DFT results

Q: What does PET-OMAD-S (machine-learned potential) give for W6Pb2GeP3 (space group Cmm2)?
A: The polycrystalline transverse sound velocity is 2.490 km s⁻¹ and the Debye characteristic temperature from elastic data is 321.3 K.

Task: estimate the PBEsol result for Ga2AlBAs4 (space group P-42m).
Answer: polycrystalline transverse sound velocity 3.224 km s⁻¹ and Debye characteristic temperature from elastic data 390.8 K

Q: What does PBEsol give for RbRhF6 (space group R-3m)?
A: The polycrystalline transverse sound velocity is 1.288 km s⁻¹ and the Debye characteristic temperature from elastic data is 169.1 K.

Task: estimate the PBEsol result for CsRbK2Zn2O4 (space group Amm2).
Answer: polycrystalline transverse sound velocity 1.731 km s⁻¹ and Debye characteristic temperature from elastic data 205.3 K